We ran HSE06 on Ge on Si's site next to interstitial H in diamond cubic Si (space group Fd-3m) (charge 0, spin 1/2, about C3v symmetry, nucleus: Si with 4 Si at 2.35 to 2.36 Å, 5.75 Å from the atom with the most spin, mean of 3 alike) (remark: this charge is never the stable one; probably depends on the cell's size) and found that its net unpaired spin inside the atomic Voronoi polyhedron is 0.003 electrons and its s contribution to the site's PAW-sphere spin magnetisation is 0.001 electrons.
We ran HSE06 on the (N_O–C_O) defect complex in monoclinic hafnium(IV) oxide (charge 0, spin 1/2, on the O site with 4 Hf at a mean 2.20 Å and the O site with 3 Hf at a mean 2.08 Å, about C1 symmetry, nucleus: Hf with 6 O at 2.07 to 2.19 Å and 1 N at 2.35 Å, 2.99 Å from the atom with the most spin) (remark: this charge is never the stable one) and found that its net unpaired spin inside the atomic Voronoi polyhedron is 0.027 electrons, its s contribution to the site's PAW-sphere spin magnetisation is 0.001 electrons, its site-projected net spin of p character (PAW sphere) is 0.002 electrons and its d contribution to the site's PAW-sphere spin magnetisation is 0.019 electrons.
When the (V_C–Mg_Si) defect complex in 4H-carborundum (4H polytype, charge -1, spin 1/2, on the hexagonal site of C and the quasi-cubic site of Si, about Cs symmetry, nucleus: Si with 4 C at 1.88 to 1.89 Å, 6.26 Å from the atom with the most spin, mean of 2 alike) is calculated with r2SCAN on HSE06 geometries, the net unpaired spin inside the atomic Voronoi polyhedron is 0.010 electrons.
We ran HSE06 on the (V_N–C_N) defect complex in β-trisilicon tetranitride (space group P63/m) (charge +1, spin 1/2, on the N site with 3 Si at a mean 1.74 Å and the N site with 3 Si at a mean 1.74 Å, about C1 symmetry, nucleus: Si with 3 N at 1.73 to 1.75 Å and 1 C at 1.85 Å, 1.85 Å from the atom with the most spin) (remark: this charge is never the stable one) and found that its net unpaired spin inside the atomic Voronoi polyhedron is 0.013 electrons, its s contribution to the site's PAW-sphere spin magnetisation is -0.004 electrons, its site-projected net spin of p character (PAW sphere) is -0.006 electrons and its d contribution to the site's PAW-sphere spin magnetisation is 0.008 electrons.